DFT results

formula & case & method & remark & result \\
\hline
polar orthorhombic (Pca21) HfO2 with Ce on 12.5% of the cation sites & (111) film at -2% biaxial strain, one quasi-random Hf28Ce4O64 cell, single domain, axis 1 the long one and 3 along the polarization as counted from fluorite & DFT (r2SCAN) & not checked against measurements & out-of-plane d$_{33}$,f of a substrate-clamped film -3.96 pm/V \\
isolated neutral Ni–Sb atom pair & sign convention: + for a positive Sb end, state: lowest found & scalar-relativistic r2SCAN & - & dipole at 0.7 Å internuclear separation -0.70 D; dipole at 0.8 Å internuclear separation -1.43 D; dipole at 0.9 Å internuclear separation -1.14 D; dipole at 1 Å internuclear separation -1.10 D; dipole at 1.1 Å internuclear separation -1.21 D; dipole at 1.2 Å internuclear separation 0.85 D \\